Calculated properties

- ZnSr2SbAs [Cmc21, No. 36]: r²SCAN+rVV10 elastic constant C11 91.1 GPa, elastic constant C12 29.7 GPa, elastic constant C13 30.5 GPa, elastic constant C22 70.3 GPa, elastic constant C23 25.4 GPa, elastic constant C33 68.3 GPa
- Ag2As3 [C2/m, No. 12]: r2SCAN elastic constant C11 117 GPa, elastic constant C12 38.3 GPa, elastic constant C13 44.3 GPa, elastic constant C22 106 GPa, elastic constant C23 53.8 GPa, elastic constant C33 69.7 GPa
- Mo3Ta2Ti [P4/mmm, No. 123]: r2SCAN elastic constant C11 319 GPa, elastic constant C12 160 GPa, elastic constant C13 172 GPa, elastic constant C33 297 GPa, elastic constant C44 28.6 GPa, elastic constant C66 40.2 GPa
- Tl2TeI6 [P21/c, No. 14]: r²SCAN+rVV10 elastic constant C11 21.5 GPa, elastic constant C12 13.2 GPa, elastic constant C13 13.1 GPa, elastic constant C22 18.9 GPa, elastic constant C23 15.8 GPa, elastic constant C33 24.8 GPa
- ZnTmCsTe3 [Cmcm, No. 63]: r²SCAN+rVV10 elastic constant C11 58.1 GPa, elastic constant C12 13.7 GPa, elastic constant C13 9.1 GPa, elastic constant C22 29.4 GPa, elastic constant C23 11.0 GPa, elastic constant C33 71.4 GPa
- InCu2F6 [Pnnm, No. 58]: r2SCAN elastic constant C44 17.1 GPa, elastic constant C55 16.7 GPa, elastic constant C66 13.7 GPa
- AlMg3Sr [P21/m, No. 11]: r2SCAN elastic constant C44 36.1 GPa, elastic constant C55 15.9 GPa, elastic constant C66 26.7 GPa, elastic constant C15 3.4 GPa, elastic constant C25 -1.7 GPa, elastic constant C35 -3.4 GPa
- MnCr2Se3S [Cm]: r2SCAN elastic constant C44 36.9 GPa, elastic constant C55 30.9 GPa, elastic constant C66 41.3 GPa, elastic constant C15 -2.9 GPa, elastic constant C25 -5.0 GPa, elastic constant C35 -10.9 GPa
- Cr4MnAgSe8 [F-43m, No. 216]: r2SCAN elastic constant C11 96.2 GPa, elastic constant C12 61.2 GPa, elastic constant C44 24.1 GPa
- Zr4RhSi [I422]: r2SCAN elastic constant C11 200 GPa, elastic constant C12 102 GPa, elastic constant C13 109 GPa, elastic constant C33 159 GPa, elastic constant C44 45.6 GPa, elastic constant C66 21.9 GPa
- PdY6Se2S3 [C2/m, No. 12]: r2SCAN elastic constant C11 175 GPa, elastic constant C12 33.9 GPa, elastic constant C13 38.3 GPa, elastic constant C22 144 GPa, elastic constant C23 81.3 GPa, elastic constant C33 134 GPa
- W2NiMgO8 [P1, No. 1]: r²SCAN+U elastic constant C44 66.4 GPa, elastic constant C55 66.1 GPa, elastic constant C66 72.2 GPa, elastic constant C14 -4.1 GPa, elastic constant C15 -25.7 GPa, elastic constant C16 9.2 GPa